{"formula": "N occupying the oxygen site in amorphous 3:2:1 In-Ga-Zn oxide", "case": "mean over sites", "xc": "HSE06 (relaxed in HSE06)", "remark": "a learned potential made the glass; not checked against measurements, and a related check on crystals missed", "effective electron correlation energy (U) [eV]": 0.02}